Hg substituting for Al (site 2 of 3) in In4Al3P3As4 (Cm) (1 in 9) was studied in HSE06 (remark: doubtful), where its total magnetic moment per cell equals 0.000 μ_B and its maximum local spin moment equals 0.049 μ_B.
A sheet of NaCN4H3O (Pmma) (2 layers) was studied in MS1, where its ionisation energy equals 6.76 eV.